[HSE12s] Mg3BN3 (space group P4/mmm), -1% biaxial strain in the (001) plane: E_onset (α = 10 μm⁻¹) = 4.725 eV, optical reflectance for 589 nm light = 12.05 %, index of refraction n for 589 nm light = 2.061, Im(ñ) at 589 nm = 0.055, index of refraction n for 193 nm light = 2.210, Im(ñ) at 193 nm = 0.447
[DFT-r2SCAN] ordered Hf0.5Zr0.5SiC2 (space group P3m1): E_onset (α = 10 μm⁻¹) = 1.249 eV, optical reflectance for 589 nm light = 26.68 %, index of refraction n for 589 nm light = 2.800, Im(ñ) at 589 nm = 0.914, index of refraction n for 193 nm light = 2.672, Im(ñ) at 193 nm = 2.112
[DFT-r2SCAN] MnTiCl6 (space group R-3): E_onset (α = 10 μm⁻¹) = 1.650 eV, optical reflectance for 589 nm light = 14.59 %, index of refraction n for 589 nm light = 2.175, Im(ñ) at 589 nm = 0.324, index of refraction n for 193 nm light = 1.715, Im(ñ) at 193 nm = 0.810
[DFT-r2SCAN] Ca2Cu2PAs (space group P-6m2): E_onset (α = 10 μm⁻¹) = 1.882 eV, optical reflectance for 589 nm light = 48.33 %, index of refraction n for 589 nm light = 5.054, Im(ñ) at 589 nm = 1.574, index of refraction n for 193 nm light = 2.004, Im(ñ) at 193 nm = 1.640